Computed values

MoNb₂S₂Se₄ (space group P3m1) by r2SCAN+D3(BJ) -> DOS within ~0.2 eV of E_F 0.574 states/eV per atom
TaCo (space group P4/mmm) by DFT (PBEsol) (remark: not the ground state) -> DOS within ~0.2 eV of E_F 1.092 states/eV per atom, avg. Fermi velocity v_F 2.512 10⁵ m/s, spin polarisation near the Fermi level -1.86 %, maximum atom-resolved spin moment 1.329 Bohr magnetons
titanium tungsten tantalum silicide TiW₂TaSi₄ (space group Pmm2) by BEEF-vdW (remark: doubtful) -> DOS within ~0.2 eV of E_F 0.424 states/eV per atom
Al3S4 (space group P-43m) by r2SCAN+D4 -> DOS within ~0.2 eV of E_F 0.293 states/eV per atom, energy per atom referenced to the C2/m structure 24.91 meV per atom
Hf₆RhGa₂ intermetallic (space group P-62m), on the lattice of Hf6RhSn2 by mTASK -> DOS within ~0.2 eV of E_F 0.831 states/eV per atom
S₂Se₂TiW (space group P-6m2) by GFN1-xTB (tight binding) (remark: doubtful: it relaxed to a cell whose proportions differ from the given one's by over 8%) -> DOS within ~0.2 eV of E_F 0.823 states/eV per atom
Pt₃S₃Se₂Te (space group P3m1) by r2SCAN+D3(BJ) -> DOS within ~0.2 eV of E_F 0.537 states/eV per atom
TiTa2S2Se4 (space group P3m1) by TM -> DOS within ~0.2 eV of E_F 0.720 states/eV per atom